## MoSe2, sheet
HSE06@PBE results
ionization potential (IP): 5.38 eV

## In2SeS, sheet
DFT-LDA results
remark: doubtful
ionization potential (IP): 6.50 eV

## bismuth sulfide (Bi₂S₃), atomically thin sheet
r2SCAN+D3(BJ) results
ionization potential (IP): 6.63 eV

## ordered GaTe₀.₅Se₀.₅, atomically thin sheet
DFT-LDA results
remark: doubtful
ionization potential (IP): 5.48 eV

## tungsten diselenide (WSe₂), atomically thin sheet, two layers, parallel, Se over W
PBE+D3(BJ) results
remark: doubtful
ionization potential (IP): 4.95 eV

## WSeTe, atomically thin sheet, two layers, turned 180°, Se over a hollow
r2SCAN+rVV10 results
remark: doubtful
ionization potential (IP): 4.14 eV

## gallium selenide (GaSe), atomically thin sheet, two layers, turned 180°, Se over Se
DFT-LDA results
ionization potential (IP): 5.81 eV

## lead bromide (PbBr₂), atomically thin sheet, two layers, parallel, Br over Pb
r2SCAN+rVV10 results
ionization potential (IP): 7.25 eV

## Bi₂SeTe₂, atomically thin sheet, two layers, turned 180°, Te over Se
rev-vdW-DF2 results
remark: doubtful
ionization potential (IP): 5.94 eV

## ordered In₀.₅Ga₀.₅Se, atomically thin sheet, two layers, parallel, Se over In
r2SCAN+rVV10 results
remark: doubtful
ionization potential (IP): 6.07 eV

## CdCl2, sheet, two layers, parallel, Cl over Cd
PBE+D3(BJ) results
ionization potential (IP): 7.96 eV

## tungsten disulfide (WS₂), atomically thin sheet, two layers, turned 180°, S over W
PBE+D3(BJ) results
ionization potential (IP): 5.28 eV

## ordered In₀.₅Ga₀.₅O, atomically thin sheet, two layers, parallel, O over O
optB88-vdW results
remark: doubtful
ionization potential (IP): 7.67 eV

## BiSbTe₃, atomically thin sheet
PBEsol+D3(BJ) results
ionization potential (IP): 5.07 eV

## Sb₂Se₂Te, atomically thin sheet, two layers, turned 180°, Se over Sb
DFT-LDA results
remark: doubtful
ionization potential (IP): 4.88 eV

## WSTe, atomically thin sheet, two layers, parallel, S over W
HSE06@PBE results
remark: doubtful
ionization potential (IP): 3.39 eV

## GeSSe, sheet, two layers, turned 180°, Se over Se
r2SCAN+D3(BJ) results
remark: doubtful
ionization potential (IP): 6.33 eV

## ordered GaSe₀.₅S₀.₅, atomically thin sheet
HSEsol results
remark: doubtful
ionization potential (IP): 6.55 eV

## MoSTe, atomically thin sheet
optB88-vdW results
remark: doubtful
ionization potential (IP): 4.41 eV

## platinum diselenide (PtSe₂), atomically thin sheet
PW91 results
ionization potential (IP): 5.70 eV

## molybdenum ditelluride (MoTe₂), atomically thin sheet, two layers, parallel, Te over Te
GGA-PBE results
ionization potential (IP): 4.80 eV

## antimony telluride (Sb₂Te₃), atomically thin sheet
PBE+D3(BJ)+SOC results
ionization potential (IP): 4.86 eV

## tin diselenide (SnSe₂), atomically thin sheet, two layers, parallel, Se over Sn
PBE+D3(BJ) results
ionization potential (IP): 5.93 eV

## ZrAsBr, atomically thin sheet, two layers, turned 180°, As over As
DFT-LDA results
remark: doubtful
ionization potential (IP): 4.74 eV